Relaxed structures from a DFT study of the reaction NH2* → NH* + H* (decomposition of an adsorbed fragment; the group's H moves to a surface C atom that is two bonds from its site) at two neighbouring top atoms (C-NH2 and bare C) on otherwise H-covered diamond(111)

They can include metastable forms, forms that only their symmetry keeps from distorting, and reference structures, such as a clean host or a free molecule. Many lattices were held, and may come from another functional. Learned potentials proposed many of the starting structures, and made any amorphous part.

A slab (96 C, 32 H and 1 N atoms, net moment 1 μB), relaxed in r2SCAN+rVV10 with the first 48 atoms held:
129
Lattice="10.0618 0 0 -5.0309 8.7138 0 0 0 20" pbc="T T F"
H 1.258 0.726 6
H 3.773 0.726 6
H 6.289 0.726 6
H 8.804 0.726 6
H 0 2.905 6
H 2.515 2.905 6
H 5.031 2.905 6
H 7.546 2.905 6
H -1.258 5.083 6
H 1.258 5.083 6
H 3.773 5.083 6
H 6.289 5.083 6
H -2.515 7.261 6
H 0 7.261 6
H 2.515 7.261 6
H 5.031 7.261 6
C 1.258 0.726 7.08
C 3.773 0.726 7.08
C 6.289 0.726 7.08
C 8.804 0.726 7.08
C 0 2.905 7.08
C 2.515 2.905 7.08
C 5.031 2.905 7.08
C 7.546 2.905 7.08
C -1.258 5.083 7.08
C 1.258 5.083 7.08
C 3.773 5.083 7.08
C 6.289 5.083 7.08
C -2.515 7.261 7.08
C 0 7.261 7.08
C 2.515 7.261 7.08
C 5.031 7.261 7.08
C 0 0 7.593
C 2.515 0 7.593
C 5.031 0 7.593
C 7.546 0 7.593
C -1.258 2.179 7.593
C 1.258 2.179 7.593
C 3.773 2.179 7.593
C 6.289 2.179 7.593
C -2.515 4.357 7.593
C 0 4.357 7.593
C 2.515 4.357 7.593
C 5.031 4.357 7.593
C -3.773 6.535 7.593
C -1.258 6.535 7.593
C 1.258 6.535 7.593
C 3.773 6.535 7.593
C 0 0 9.135
C 2.516 0 9.135
C 5.031 0 9.134
C 7.547 0 9.135
C -1.259 2.18 9.134
C 1.259 2.179 9.136
C 3.774 2.18 9.137
C 6.289 2.179 9.134
C -2.516 4.357 9.133
C 0.001 4.357 9.136
C 2.515 4.356 9.139
C 5.029 4.357 9.138
C -3.773 6.534 9.134
C -1.258 6.535 9.133
C 1.258 6.535 9.134
C 3.773 6.535 9.135
C -0.002 1.454 9.642
C 2.518 1.455 9.644
C 5.031 1.452 9.648
C 7.547 1.452 9.648
C -1.258 3.632 9.646
C 6.289 3.631 9.646
C -2.515 5.81 9.647
C 0 5.809 9.646
C 2.516 5.809 9.649
C 5.031 5.81 9.649
C -3.773 7.985 9.641
C -1.258 7.987 9.647
C 1.258 7.987 9.647
C 3.773 7.988 9.649
C 1.26 3.629 9.654
C 3.769 3.629 9.659
C 2.515 1.45 11.211
C 0.002 1.452 11.211
C 5.032 1.451 11.195
C 7.548 1.452 11.196
C -1.258 3.632 11.192
C 1.256 3.634 11.204
C 3.772 3.632 11.217
C 6.291 3.632 11.191
C -2.516 5.811 11.195
C 0 5.81 11.192
C 2.515 5.81 11.196
C 5.031 5.811 11.196
C -3.773 7.991 11.21
C -1.257 7.986 11.193
C 1.258 7.987 11.195
C 3.773 7.988 11.199
C 1.257 0.726 11.586
C 3.777 0.72 11.685
C 6.29 0.725 11.681
C 8.803 0.724 11.689
C -0.004 2.909 11.688
C 2.51 2.905 11.735
C 5.039 2.904 11.684
C 7.547 2.906 11.679
C -1.258 5.084 11.68
C 1.255 5.088 11.686
C 3.775 5.09 11.692
C 6.289 5.084 11.681
C -2.512 7.262 11.687
C 0 7.261 11.68
C 2.514 7.261 11.683
C 5.029 7.262 11.689
H 3.787 0.7 12.788
H 6.29 0.724 12.788
H 8.797 0.723 12.794
H -0.025 2.925 12.79
H 5.089 2.902 12.787
H 7.548 2.909 12.786
H -1.255 5.082 12.786
H 1.256 5.086 12.786
H 3.774 5.108 12.794
H 6.289 5.082 12.788
H -2.506 7.26 12.793
H 0 7.259 12.786
H 2.512 7.259 12.789
H 5.025 7.257 12.794
N 2.468 2.949 13.209
H 1.87 2.196 13.539
H 3.385 2.76 13.596

A slab (96 C, 32 H and 1 N atoms, net moment 1 μB), relaxed in r2SCAN+rVV10 with the first 48 atoms held:
129
Lattice="10.0618 0 0 -5.0309 8.7138 0 0 0 20" pbc="T T F"
H 1.258 0.726 6
H 3.773 0.726 6
H 6.289 0.726 6
H 8.804 0.726 6
H 0 2.905 6
H 2.515 2.905 6
H 5.031 2.905 6
H 7.546 2.905 6
H -1.258 5.083 6
H 1.258 5.083 6
H 3.773 5.083 6
H 6.289 5.083 6
H -2.515 7.261 6
H 0 7.261 6
H 2.515 7.261 6
H 5.031 7.261 6
C 1.258 0.726 7.08
C 3.773 0.726 7.08
C 6.289 0.726 7.08
C 8.804 0.726 7.08
C 0 2.905 7.08
C 2.515 2.905 7.08
C 5.031 2.905 7.08
C 7.546 2.905 7.08
C -1.258 5.083 7.08
C 1.258 5.083 7.08
C 3.773 5.083 7.08
C 6.289 5.083 7.08
C -2.515 7.261 7.08
C 0 7.261 7.08
C 2.515 7.261 7.08
C 5.031 7.261 7.08
C 0 0 7.593
C 2.515 0 7.593
C 5.031 0 7.593
C 7.546 0 7.593
C -1.258 2.179 7.593
C 1.258 2.179 7.593
C 3.773 2.179 7.593
C 6.289 2.179 7.593
C -2.515 4.357 7.593
C 0 4.357 7.593
C 2.515 4.357 7.593
C 5.031 4.357 7.593
C -3.773 6.535 7.593
C -1.258 6.535 7.593
C 1.258 6.535 7.593
C 3.773 6.535 7.593
C 2.516 0 9.135
C 5.032 0 9.134
C 7.546 0 9.135
C 10.061 0 9.135
C -1.259 2.18 9.134
C 1.258 2.179 9.136
C 3.775 2.18 9.137
C 6.289 2.179 9.134
C -2.515 4.358 9.133
C 0.001 4.357 9.135
C 2.515 4.357 9.138
C 5.03 4.357 9.139
C -1.258 6.535 9.133
C 1.258 6.535 9.134
C 3.773 6.535 9.135
C 6.289 6.533 9.134
C -0.002 1.454 9.641
C 2.518 1.455 9.642
C 5.032 1.452 9.648
C 7.547 1.452 9.648
C -1.258 3.632 9.646
C 6.29 3.631 9.647
C -2.515 5.81 9.648
C 0 5.81 9.647
C 2.516 5.81 9.65
C 5.031 5.81 9.65
C -3.773 7.985 9.641
C -1.257 7.987 9.646
C 1.258 7.987 9.648
C 3.773 7.987 9.65
C 1.26 3.63 9.653
C 3.77 3.629 9.659
C 0.002 1.452 11.209
C 2.515 1.45 11.208
C 5.033 1.451 11.195
C 7.548 1.452 11.196
C -1.258 3.632 11.192
C 1.256 3.634 11.202
C 3.773 3.632 11.217
C 6.292 3.632 11.193
C -2.515 5.811 11.196
C 0 5.81 11.193
C 2.515 5.81 11.198
C 5.032 5.811 11.198
C -3.773 7.991 11.209
C -1.256 7.986 11.193
C 1.258 7.987 11.196
C 3.773 7.988 11.199
C 1.258 0.726 11.583
C 3.777 0.72 11.683
C 6.29 0.725 11.682
C 8.803 0.724 11.689
C -0.003 2.909 11.687
C 2.51 2.905 11.733
C 5.04 2.903 11.684
C 7.548 2.905 11.681
C -1.257 5.084 11.682
C 1.255 5.088 11.686
C 3.775 5.09 11.693
C 6.29 5.084 11.683
C -2.512 7.263 11.687
C 0 7.261 11.681
C 2.515 7.262 11.685
C 5.029 7.263 11.69
H 3.787 0.702 12.786
H 6.289 0.724 12.789
H 8.798 0.722 12.794
H -0.018 2.925 12.788
H 5.089 2.9 12.788
H 7.549 2.908 12.788
H -1.255 5.082 12.788
H 1.257 5.084 12.786
H 3.774 5.107 12.795
H 6.291 5.082 12.79
H -2.506 7.262 12.793
H -0.001 7.26 12.788
H 2.513 7.261 12.791
H 5.026 7.26 12.795
N 2.461 2.943 13.206
H 1.91 2.152 13.532
H 3.387 2.817 13.598

A slab (96 C, 32 H and 1 N atoms, net moment 1 μB), relaxed in r2SCAN+rVV10 with the first 48 atoms held:
129
Lattice="10.0618 0 0 -5.0309 8.7138 0 0 0 20" pbc="T T F"
H 1.258 0.726 6
H 3.773 0.726 6
H 6.289 0.726 6
H 8.804 0.726 6
H 0 2.905 6
H 2.515 2.905 6
H 5.031 2.905 6
H 7.546 2.905 6
H -1.258 5.083 6
H 1.258 5.083 6
H 3.773 5.083 6
H 6.289 5.083 6
H -2.515 7.261 6
H 0 7.261 6
H 2.515 7.261 6
H 5.031 7.261 6
C 1.258 0.726 7.08
C 3.773 0.726 7.08
C 6.289 0.726 7.08
C 8.804 0.726 7.08
C 0 2.905 7.08
C 2.515 2.905 7.08
C 5.031 2.905 7.08
C 7.546 2.905 7.08
C -1.258 5.083 7.08
C 1.258 5.083 7.08
C 3.773 5.083 7.08
C 6.289 5.083 7.08
C -2.515 7.261 7.08
C 0 7.261 7.08
C 2.515 7.261 7.08
C 5.031 7.261 7.08
C 0 0 7.593
C 2.515 0 7.593
C 5.031 0 7.593
C 7.546 0 7.593
C -1.258 2.179 7.593
C 1.258 2.179 7.593
C 3.773 2.179 7.593
C 6.289 2.179 7.593
C -2.515 4.357 7.593
C 0 4.357 7.593
C 2.515 4.357 7.593
C 5.031 4.357 7.593
C -3.773 6.535 7.593
C -1.258 6.535 7.593
C 1.258 6.535 7.593
C 3.773 6.535 7.593
C 0 0 9.134
C 2.516 0 9.136
C 5.032 0 9.134
C 7.547 0 9.134
C -1.257 2.179 9.134
C 1.258 2.18 9.136
C 3.774 2.179 9.137
C 6.289 2.179 9.134
C -2.515 4.357 9.133
C 0.001 4.357 9.134
C 2.515 4.358 9.137
C 5.031 4.357 9.137
C -3.773 6.535 9.134
C -1.258 6.535 9.132
C 1.258 6.535 9.134
C 3.773 6.535 9.135
C 0.001 1.452 9.648
C 5.032 1.453 9.648
C 7.547 1.452 9.648
C -1.258 3.632 9.646
C 6.29 3.631 9.647
C -2.515 5.809 9.647
C 0 5.81 9.646
C 2.516 5.81 9.649
C 5.031 5.81 9.648
C -3.774 7.987 9.647
C -1.257 7.987 9.644
C 1.258 7.988 9.647
C 3.773 7.987 9.648
C 2.517 1.456 9.654
C 1.26 3.631 9.65
C 3.77 3.629 9.656
C 2.517 1.445 11.204
C 0 1.453 11.195
C 5.034 1.451 11.195
C 7.547 1.453 11.196
C -1.258 3.631 11.192
C 1.251 3.636 11.194
C 3.782 3.636 11.208
C 6.291 3.632 11.193
C -2.515 5.809 11.195
C 0 5.81 11.193
C 2.515 5.81 11.198
C 5.032 5.811 11.196
C -3.774 7.987 11.195
C -1.257 7.984 11.188
C 1.258 7.988 11.195
C 3.773 7.988 11.197
C 1.255 0.722 11.685
C 3.778 0.719 11.68
C 6.29 0.725 11.683
C 8.805 0.727 11.683
C -0.004 2.906 11.681
C 2.498 2.908 11.734
C 5.038 2.904 11.686
C 7.547 2.906 11.681
C -1.257 5.084 11.681
C 1.255 5.087 11.685
C 3.776 5.09 11.69
C 6.29 5.084 11.682
C -2.515 7.261 11.68
C 0 7.261 11.68
C 2.516 7.262 11.685
C 5.032 7.262 11.683
H 1.25 0.723 12.791
H 3.796 0.68 12.784
H 6.29 0.726 12.789
H 8.806 0.727 12.789
H 0.004 2.911 12.784
H 5.067 2.908 12.791
H 7.548 2.908 12.787
H -1.255 5.082 12.787
H 1.253 5.08 12.787
H 3.775 5.095 12.795
H 6.29 5.082 12.789
H -2.513 7.263 12.786
H -0.003 7.261 12.786
H 2.514 7.262 12.791
H 5.033 7.262 12.79
N 2.446 2.963 13.169
H 3.175 2.343 13.536
